First-principles data

compound	symmetry	method	remark	result
CsRbCa2P2	#99	r2SCAN + SOC	-	valence-band spin splitting Δ_v 0.00 meV; conduction-band spin splitting Δ_c 0.00 meV
Ni2RhCu3	#11	r2SCAN	-	partial DOS of Ni 3d states at E_F per eV and Ni atom 1.29; partial DOS of Rh 4d states at E_F per eV and Rh atom 1.10; partial DOS of Cu 3d states at E_F per eV and Cu atom 0.19
ZnAl4	#87	r2SCAN	-	V_zz at the Zn nucleus -0.33 ×10²¹ V/m²; quadrupole asymmetry parameter for zinc 0.00; modulus of the zinc nuclear quadrupole coupling e²Qq/h 0.959 MHz; highest nuclear quadrupole resonance frequency of zinc 0.288 MHz; V_zz at the Al nucleus -0.39 ×10²¹ V/m²; quadrupole asymmetry parameter for aluminum 1
Pt6SnSb	P4/mmm	r2SCAN	-	optical dielectric constant (real part, 633 nm) 25; imaginary part of the dielectric function at 633 nm 32
C3H5NO3	P21/c	r2SCAN+rVV10 shifted to the HSE06 gap	-	absorption threshold for vertical transitions at α = 1 μm⁻¹ 6.38 eV; theoretical blueshift of the absorption onset from the bandgap 0.07 eV; absorption threshold for vertical transitions at α = 10 μm⁻¹ 6.63 eV; direct optical absorption coefficient α at λ = 589 nm 0.00 per μm; maximum theoretical PV efficiency for a 0.5-micrometer-thick absorber (direct absorption only) 0.0 %
Cs3Pr2TbTe6	#12	r2SCAN+rVV10	-	Te 5p PDOS per atom integrated over occupied states 4.8; barycentre of the filled part of the Te 5p band referenced to the valence band edge E_v -1.48 eV
Ba3PN	#26	r2SCAN+rVV10	-	mean atomic volume 30.8 Å³ per atom
ScCoAl4	#63	r2SCAN	-	mean ε2 over 800–2500 nm (interband only, no Drude term) 38
La4ZrN4	#166	r2SCAN+rVV10	elastically unstable	mass density 6.90 g/cm^3
Ni15Al4Sn	#123	r2SCAN	-	V_zz at the Sn nucleus 2.74 ×10²¹ V/m²; quadrupole asymmetry parameter for tin 0.00
LaAu4In2	#139	r2SCAN	-	mean ε2 over 800–2500 nm (interband only, no Drude term) 45
Cu2CdB2O6	P21/c	r2SCAN	-	effective mass of holes in the b direction 2.7 m₀